First-principles data

## hydroxylated α-cristobalite SiO2(101) (4.9 OH/nm², single silanols), etch step (*CH2)SiF3 + HF(g) + H2O(g) → *CH3 + H2O(g) + SiF4(g) (HF breaking the last Si-C back bond, with H2O as the proton's relay), lateral cell size: 1.63 nm²
rev-vdW-DF2//r²SCAN+rVV10 results
remark: r2SCAN+rVV10 missed its lab check on barriers
E_a (from the adsorbed state): 1.79 eV
transition-state energy relative to the separated reactants: 0.42 eV
transition-state energy relative to the adsorbed products: 2.01 eV

## clean monoclinic HfO2 (-111) surface, reaction NH3 → NH2* + H* (dissociative adsorption), computational cell spanning 1.31 nm^2
r²SCAN+rVV10 results
remark: this method missed its lab check on barriers
activation energy E_a measured from the adsorbed state: 0.66 eV
transition-state energy relative to the separated reactants: -0.79 eV
backward energy barrier: 0.01 eV

## a-ZnSnO3, reaction Zn-O + H2O → Zn-OH + H-O of one molecule with one Zn-O bond, reaction at one typical 1.99 Å bond, where the attacked Zn has 4 O ligands and the departing O binds 4 Zn at 90°, 109° and 113° to that bond
r²SCAN on r²SCAN+rVV10 geometries results
remark: barely checked against measurements; a learned potential made the glass; other bonds change too; probably about 0.2 eV too low, to judge by coupled cluster on molecules; the search is unsure in glasses with a metal; includes the molecule's move from another atom, where it may react more easily
activation energy E_a from the lowest-energy pre-reaction state at the bond: 2.01 eV

## H-terminated Si(110) (one H per surface Si atom), etch step Br2(g) → Br (held as an anion, near the surface but with no covalent bond to it) + Br (on a further Si and its neighbour Si), with the surface's Si-Si parted (the first reaction of Br2 near the Si-Si chain bond of (*Si)(*SiH)2SiBr), lateral cell size: 1.25 nm²
HSE06-D3(BJ)//r²SCAN+rVV10 with a CCSD(T) cluster correction results
remark: r2SCAN+rVV10 missed its lab check on barriers; a lower path may exist; another bond may react more easily
E_a (from the adsorbed state): 1.21 eV
transition-state energy relative to the separated reactants: 0.87 eV
energy barrier for the reverse reaction: 0.45 eV
ΔE‡_overall (maximum of E_j − E_i with state j after state i): 1.21 eV

## H-terminated Ge(111) (one H per surface Ge atom), etch step (*Ge)2GeF2 + HF(g) + HF(g) → (*Ge)GeF3 + *GeH + HF(g) (HF breaking the Ge-Ge back bond, with a second HF as the proton's relay; once the site has reacted with 1 HF), lateral cell size: 1.25 nm²
HSE06-D3(BJ)//r²SCAN+rVV10 with a ωB97M-V cluster correction results
remark: r2SCAN+rVV10 missed its lab check on barriers; a lower path may exist
E_a (from the adsorbed state): 2.83 eV
transition-state energy relative to the separated reactants: 1.97 eV
transition-state energy relative to the adsorbed products: 2.37 eV

## a-La2Si2O7, reaction Si-O + HF → Si-F + H-O of one molecule with one Si-O bond, mean of representative bonds, n = 2
r²SCAN+rVV10 results
remark: barely checked against measurements; a learned potential made the glass; probably about 0.2 eV too low, to judge by coupled cluster on molecules; the search is unsure in glasses with a metal; many such bonds gave no path; the molecule may have easier ways to react; at some sites the attacked bond doesn't fully break; includes the molecule's move from another atom, where it may react more easily
activation energy E_a from the lowest-energy pre-reaction state at the bond: 0.87 eV

## clean TiN(100), reaction SiH2Cl2 → SiH2Cl* + Cl* (dissociative adsorption), 1.16 nm² simulation cell
r²SCAN+rVV10 results
remark: this method missed its lab check on barriers; its electronic state is in doubt
E_a from the adsorbed state: 0.36 eV
transition-state energy relative to the separated reactants: -1.44 eV
activation energy for the back reaction: 0.22 eV

## LiF(100) slab, ligand transfer F* + ZrCl4 → Cl* + ZrFCl3, which hands Cl to a top Li atom (originally bonded to 5 F), in-plane supercell area: 1.18 nm2
rev-vdW-DF2//r²SCAN+rVV10 results
remark: r2SCAN+rVV10 missed its lab check on barriers; no saddle was found
E_a from the adsorbed state: 0.92 eV